Simulation summary

We ran r²SCAN with spin–orbit coupling on C10H4ClNO2S2 (Pnma) and found that its valence-band spin splitting is 0.00 meV, its valence-band spin-splitting coefficient α is 0.00 eV Å, its SOC-induced conduction-band spin splitting is 0.00 meV and its linear spin-splitting coefficient of the conduction band is 0.00 eV Å.
We ran r²SCAN on RuCoMnGe (F-43m) and found that its unscreened intraband plasma energy is 3.67 eV, its energy of the lowest plasmon mode is 19.84 eV, its solar absorptance α_s (opaque) is 48 %, its visible light transmittance of a 10 nm film is 18 % and its average imaginary part of the interband relative permittivity (800–2500 nm) is 20.
We ran r²SCAN on AlGa2ZnSr (I-4m2) and found that its first-neighbor distance r(Ga–Ga) is 2.56 Å, its Ga–Al nearest-neighbor distance is 2.61 Å, its Zn–Ga nearest-neighbor distance is 2.61 Å and its Sr–Ga nearest-neighbor distance is 3.29 Å.
We ran r²SCAN on AlTl2RbF6 (R-3m) and found that its volume is 18 Å3/atom.
We ran r²SCAN on V5GeB2 (I4/mcm) and found that its V 3d orbital occupancy per atom is 3.9, its centroid of the occupied V 3d PDOS (E_F = 0) is -1.78 eV, its Ge 4s orbital occupancy per atom is 1.3, its centroid of the occupied Ge 4s PDOS (E_F = 0) is -9.59 eV, its Ge 4p orbital occupancy per atom is 3.2 and its centroid of the occupied Ge 4p PDOS (E_F = 0) is -3.42 eV.
We ran r²SCAN+rVV10 on Tl2TeS3 (Pnma) and found that its a-axis hole effective mass is 0.52 m_e, its m_h* (∥ b) is 0.57 m_e and its hole effective mass along the c axis is 2.3 m_e.
When Li3GdB2O6 (P21/c) is calculated with HSE, the calculated direct band gap is 6.92 eV.
We ran r²SCAN on Sn4PtNi3Sr2 (P-4m2) and found that its resistivity–mean free path product along the worst axis is 35.6 ×10⁻¹⁶ Ω m².